Calculated properties

Within r2SCAN+rVV10, orthorhombic BeGaAsTe [Pmm2] is found to have a volume of 22.5 Å³ per atom. Within DFT-r2SCAN, cubic LiMn₂Si [F4̄3m] is found to have a net moment of 0.25 μB per atom. N on O's site in Ag2Au3Sc5O10 [C2/m] was studied in the study of a defect (r2SCAN, against HSE06's band edges, with one trapped carrier's self-interaction removed), where its defect's formation energy in mid-gap, under the growth that favours it equals 4.30 eV. In experiments on ZrP2 (Pnma), the density is 5.098 g/cm³ (X-ray). orthorhombic ZrP₂ [Pnma] was studied in DFT-r2SCAN, where its density equals 5.03 g/cm³, its cohesive energy equals 5.24 eV/atom and its states at Fermi level equals 0.13 per eV per atom. the (0001) palmierite-type Sr₃V₂O₈ surface was studied in DFT-r2SCAN, where its adsorption energy of H2O equals -0.87 eV. Within DFT-r2SCAN, orthorhombic Mo₃OS₅ [Cmc2₁] is found to have a net moment of 0.00 μB per atom. Within DFT-r2SCAN, the (100) cubic Zn₅I₂O₁₂ surface [Pn3̄] is found to have a surface energy of 0.95 J/m². Within DFT-r2SCAN, tetragonal LiPa₃O₈ [I4/mmm] is found to have an energy above competing phases of -33 meV/atom. Li3AlO3 [C2221] was studied in DFT-r2SCAN, where its bulk modulus equals 102 GPa. rhombohedral Rh₂Ge₃Te₃ [R3̄] was studied in r2SCAN+rVV10, where its net moment equals 0.00 μB per atom. CaLu2O4 [Pnma] was studied in an estimate of Ce³⁺'s light (r2SCAN+U ΔSCF and a learned potential's force constants, scaled to measurement), where its estimated energy of Ce³⁺'s 5d-4f emission equals 2.49 eV. A Na_Ba center in monoclinic Ba₃PtZrSe₂S₄ [Cc] was studied in the study of a defect (r2SCAN, against HSE06's band edges, with one trapped carrier's self-interaction removed), where its defect's formation energy in mid-gap, under the growth that favours it equals 0.31 eV. tetragonal EuYPd₆ [P4/mmm] was studied in DFT-r2SCAN, where its bulk modulus equals 124 GPa. Within HSE06+D3, trigonal Mg₃RuI₈ [P3̄m1] is found to have a calculated band gap of 2.91 eV. Within DFT-HSE06, tetragonal MgAlTe₂I [I4̄2d] is found to have a calculated band gap of 2.64 eV. the (111) tetragonal Sr₃LaO₄ surface [P4/mmm] was studied in r2SCAN+rVV10, where its work function equals 2.76 eV.